tetragonal F4HgRb2 in P4/mmm, No. 123
functional: HSE06 hybrid DFT
atomic volume: 18.8 Å³ per atom

Ca2TiO4 in Fddd
functional: HSE06 hybrid DFT
calculated band gap: 5.27 eV